{"formula": "LiCuZrS3", "sg": "Cmcm, #63", "case": "biaxial ε_∥ = +0.75%, (001) plane", "xc": "DFT-PBE", "longest distance from S to its first shell of neighbours [Å]": 2.327, "strain normal to the (001) plane [%]": -0.202}
{"formula": "Se", "sg": "Pbam, #55", "xc": "MACE-MPA-0 (machine-learned potential)", "remark": "doubtful: it includes the strain energy of another functional's geometry", "energy relative to the P3121 structure [meV/atom]": 84.96}
{"formula": "W5Mo2N7", "sg": "P-6m2", "case": "at 2 GPa", "xc": "DFT (r2SCAN)", "lattice constant a [Å]": 2.856, "lattice constant c [Å]": 20.18, "density [g/cm³]": 14.08, "mean distance to the nearest neighbour [Å]": 2.168, "shortest distance from Mo to its first shell of neighbours [Å]": 2.234, "longest distance from Mo to its first shell of neighbours [Å]": 2.244}
{"formula": "TiS2", "sg": "P-3m1, #164", "xc": "PBE+D3(BJ)", "density of states within about 0.2 eV of the Fermi level [states/eV per atom]": 0.181, "mean Fermi velocity [10⁵ m/s]": 3.364}